Computed values

| Compound | Space group | System | Method | Remark | Result | measured |
|---|---|---|---|---|---|---|
| Ge2VSbS5 | P3m1 | - | rev-vdW-DF2 | - | volume 20 Å³ per atom | - |
| Sm4ScCo5Ge5 | R3m | - | DFT-PBE | - | ΔEf -0.4 eV/atom | - |
| TiTa2NbC4 | Cmmm | -0.8% biaxial strain in the (001) plane | DFT (LDA) | - | longest Ti–neighbour distance in the first coordination sphere 2.170 Å; ε⊥ (normal to the (001) plane) 0.474 % | - |
| ordered HfSn0.5Si0.5O4 | I-4m2 | -4.5% biaxial strain in the (110) plane, other dimensions held | DFT-r2SCAN | doubtful | hole effective mass (harmonic mean over directions) 1.486 m0 | - |
| Fe7CoNi6 | P4/mmm | +2.4% uniaxial strain along [001] | DFT-r2SCAN | - | magnetization M 1.8 μB per atom | - |
| ordered Mg0.5Zn0.5O | R-3m | - | MACE-MPA-0+D3(BJ) (machine-learned potential) | - | E − E(P-6m2) -27.64 meV atom⁻¹ | - |
| ordered Ga0.5Al0.5N | R3m | +1% biaxial strain in the (0001) plane | DFT-PBE | - | lowest zone-center optical phonon frequency (negative if imaginary) 178.2 cm^-1 | - |
| Pd3Au5 | I4/mmm | - | EAM (force field) | - | lowest zone-center optical phonon frequency (negative if imaginary) 56.39 cm^-1 | - |
| WPCl | P-6m2 | on the lattice of WPBr | PBE+D3(BJ) | - | ⟨dNN⟩ 2.497 Å; average Cl-site bond length (3 nearest neighbors) 2.533 Å | - |
| sodium aluminum dioxide | R3m | at 4.5 GPa | PBE+D4 | - | computed VBM–CBM gap 3.6 eV | - |
| Hf4PdGe8 | Pmm2 | at 5 GPa | DFT-PBE | - | DOS near EF (about ±0.4 eV) 0.296 states/eV per atom | - |
| ordered Cd0.5Zn0.5O | P-4m2 | - | DFT-PBEsol | without LO-TO splitting | highest-frequency Γ mode without LO–TO splitting 495 cm^-1 | - |
| ordered Hf0.25Zr0.25Ti0.5N | Pmmm | +0.8% biaxial strain in the (010) plane | DFT-r2SCAN | without LO-TO splitting | highest-frequency Γ mode without LO–TO splitting 595 cm^-1 | - |
| IrCo3GeSi3 | R3 | at 4.5 GPa | DFT-PBEsol | - | volume 11 Å³ per atom | - |
| ordered AlP0.5Sb0.5 | P-4m2 | - | GW (G0W0@LDA) | - | computed direct band gap 1.050 eV | - |
| germanium | - | - | DFT-PBE | - | empirically estimated Vickers hardness 6.594 GPa; longitudinal wave velocity of the polycrystalline aggregate 4.816 km/s; aggregate shear-wave velocity VS 2.942 km/s; Debye temperature from elastic constants 335.8 K | Knoop hardness 780 kgf/mm² (diamond, 300 K), longitudinal speed of sound 5.41 km/s, transverse speed of sound 3.1 km/s (293 K), Debye temperature 360 K (diamond, mean value) |
| YAlTaNbO8 | P2 | on the lattice of YScTaNbO8 | DFT-r2SCAN | - | hole effective mass (harmonic mean over directions) 1.936 m0 | - |
| SiN2O7 | P6_3/m | - | DFT-PBEsol | doubtful | DOS near EF (about ±0.4 eV) 0.395 states/eV per atom | - |
| RuFe3C4 | R3 | - | DFT (LDA) | - | volume 9 Å³ per atom | - |
| Ba3ZnP2S | P4/mmm | at 0.5 GPa | DFT-r2SCAN | - | computed VBM–CBM gap 0.5 eV | - |
| ordered Mg0.5Zn0.5Al2O4 | F-43m | - | DFT-PBEsol | - | cell parameter a 8.105 Å; crystal density 4.062 g cm⁻³; ⟨dNN⟩ 1.924 Å | - |
| ordered Ta0.4Nb0.6C | Immm | -1.5% uniaxial strain along [100] | DFT-r2SCAN | - | cell parameter a 3.114 Å; b-axis lattice constant 4.487 Å; lattice constant c 15.91 Å; crystal density 10.47 g cm⁻³; ⟨dNN⟩ 2.222 Å; min. Ta–1NN distance 2.211 Å | - |
| ordered Mg0.25Cd0.5Zn0.25O | P3m1 | - | MACE-MPA-0 (machine-learned potential) | - | elastic stiffness c44 22.04 GPa | - |
| ordered AlP0.25As0.75 | Cm | -2.25% biaxial strain in the (001) plane | PBE0@PBE | - | computed VBM–CBM gap 2.8 eV | - |